| Compound | Symmetry | System | Method | Result |
|---|---|---|---|---|
| trigonal Nb4Mo5 | P-3m1, no. 164 | W at the Nb position (next to 8 Mo and 6 Nb), 1 out of 16 | DFT (PBEsol) | substitutional energy 0.1 eV |
| HfTi3C2N2 | P4/mmm | Sn substituting for Ti (next to 4 C and 2 N), 1 in 12 | DFT-LDA | N(E) within ~0.4 eV of EF 0.303 states/eV per atom |
| monoclinic La3Cu4Zn7 | C2/m, no. 12 | - | r²SCAN+SOC | N(E) within ~0.4 eV of EF 0.518 states/eV per atom |
| monoclinic ordered Mg0.5Zn0.5Ge0.5Si0.5O3 | Cc, no. 9 | - | r2SCAN meta-GGA | me* 0.40 m₀ |
| BaCu2Te2 | Pnma | (010) surface, 6.6 Å film | DFT-LDA | calculated energy gap 1.0 eV |
| beta-SeO2 | Pmc21 | Cr substituting for Se (site 2 of 2), 1 in 8 | r2SCAN meta-GGA | total spin magnetic moment of the cell 2 μB; largest local magnetic moment (spin contribution) 1.546 μB |
| monoclinic Ag2CdSiS3Se | Cm, no. 8 | - | HISS+SOC | calculated energy gap 2.3 eV |
| BaGeAs | - | thin film exposing the (11-20) face, around 9 angstroms thick, outermost arsenic swapped out for antimony | MS1 | work function Φ 3.2 eV |
| orthorhombic NbMoS2Se2 | Imm2, no. 44 | - | r²SCAN+rVV10 | a-axis lattice constant 3.322 Å; b-axis length 25.38 Å; c-axis lattice parameter 5.750 Å |
| monoclinic Zn4Sb3PI4 | Cm, no. 8 | - | rev-vdW-DF2 | average distance d_avg from Sb to the 4 nearest atoms 2.702 Å; average distance d_avg from P to the 4 nearest atoms 2.485 Å |
| rhombohedral NiMoF6 | R-3, no. 148 | neutral interstitial H atom, cell size N_atoms = 32 | r²SCAN+rVV10 | total spin magnetic moment of the cell 1 μB |
| rhombohedral Co2Sb3(10-11) surface | R-3c, no. 167 | 5.2 Å thick film | DFT-LDA | work function Φ 4.7 eV |